Calculated properties

Formula; Symmetry; Case; Method; Remark; Result
Fe4NiPd2Pt2; C2/m; -; r²SCAN + spin-orbit coupling; -; "orbital magnetic moment of nickel with spins along [203] 0.053 μB; orbital magnetic moment of palladium with spins along [203] 0.029 μB; orbital magnetic moment of nickel with spins along the b axis 0.048 μB; orbital magnetic moment of palladium with spins along the b axis 0.023 μB; orbital magnetic moment of platinum with spins along the b axis 0.111 μB"
alpha-BaHf(PO4)2; -; Ba_i center, under the most favorable growth conditions for the defect; r²SCAN with HSE06 band edges; further charges may be stable; defect formation energy of the +1 charge state for E_F at the valence band edge -0.64 eV